At the r2SCAN meta-GGA level, ordered Hf0.75Ti0.25Zn (Im-3m, #229) (remark: doubtful: the cell and its end members may not have kept one structure) shows an excess enthalpy over a mechanical mixture of P4/mmm TiZn and P4/mmm HfZn of 20.79 meV atom⁻¹.